formula; space group; case; method; remark; result
Hf2TaSi2 (hafnium tantalum silicide); P4/mbm; element: Hf; r2SCAN, harmonic; -; "frequency of the lowest-lying optic mode at the Brillouin-zone centre (r²SCAN, imaginary taken as negative) 101 cm-1; max. phonon frequency at q = 0 (r2SCAN, without NAC) 454 cm-1; lowest r2SCAN phonon frequency at zone-boundary points q = G/2 (negative if imaginary) 72 cm-1; largest imaginary phonon frequency (r2SCAN, given as negative, 0 if none) 0 cm-1; r²SCAN maximum phonon frequency ω_max 454 cm-1; average phonon frequency ⟨ω⟩ calculated with r2SCAN 223 cm-1"
HfZr4C5; I4/mmm; (110) surface; r²SCAN; -; workfunction 4.07 eV
Hg2BeTe3; Cmc21; -; r²SCAN; -; total (electronic + ionic) dielectric constant 16.6
AsS2Sc3; C2/m; spin-orbit: if heavy; linear response in r2SCAN; -; dimensionless e-ph coupling constant 0.43
BaTaSe3; P63/mmc; -; r2SCAN+rVV10; -; "transport spin polarisation Pt (negative for minority spin) 0.00 %; r.m.s. velocity on the Fermi surface 4.74 10⁵ m/s; lowest Drude plasma frequency in any crystal direction 1.61 eV; bulk resistivity times mean free path, ρ0λ 47.4 10⁻¹⁶ Ω m²; resistivity × electron MFP, best axis 27.5 10⁻¹⁶ Ω m²; ρ × λ (worst-case axis) 73.9 10⁻¹⁶ Ω m²"
B2EuS4; P2_1/c; -; time-dependent r2SCAN; -; energy of the dominant peak in the electron energy-loss spectrum from time-dependent DFT 20.3 eV
Ho2O2Sb; I4/mmm; -; r²SCAN; -; atomic volume 19.2 Å³/atom
Gd4O4Se3; Amm2; -; HSE06; without scattering by spins; "κph(300 K) along a from HSE06 Boltzmann transport calculations 5.18 W/(m K); lattice thermal conductivity along the b axis at 300 K from the Boltzmann transport equation with HSE06 6.10 W/(m K); κL,c (300 K, BTE, HSE06) 2.09 W/(m K); mean phonon thermal conductivity κph at 300 K for isotopically pure material (Boltzmann transport, HSE06) 4.52 W/(m K); largest eigenvalue of the κl tensor at 300 K (HSE06 + BTE) 6.10 W/(m K)"
Pt2RhGe (platinum rhodium germanide); I4/mcm; -; r²SCAN; -; "r.m.s. velocity on the Fermi surface 2.92 10⁵ m/s; ωp,a 3.33 eV; ωp (E ∥ b) 3.33 eV; plasma frequency ωp along c 3.10 eV"
barium metaniobate (BaNb2O6); Pmma; -; a fit to the RPA's screening (on r2SCAN's bands); -; screening wavenumber 1.35 Å⁻¹
AgCuHgSnTe4; I-4; -; r²SCAN; -; "phonon mean free path at 50% cumulative lattice thermal conductivity at 300 K (BTE, r2SCAN) 129.5 nm; Γ_4ph/Γ_total of heat-carrying phonons at 300 K (r2SCAN, BTE) 23.9 %"
Ba2Mg3F10 (barium magnesium fluoride); C2/m; -; r²SCAN; -; theoretical smallest valence-to-conduction band separation at the same k-point 8.23 eV